gaseous B2H6⁺, doublet, cation of: diborane / ωB97X-D3(BJ) / lowest Hirshfeld spin population (Nα − Nβ) on one H atom: 0.01 / most positive spin population of an individual hydrogen atom from Hirshfeld analysis: 0.24
gaseous V(O)H3⁺, doublet, rearranged, cation of: trihydridooxovanadium / ωB97X-D3(BJ) (remark: lacks the spin-orbit correction) / lowest Hirshfeld spin population (Nα − Nβ) on one H atom: 0.00 / most positive spin population of an individual hydrogen atom from Hirshfeld analysis: 0.01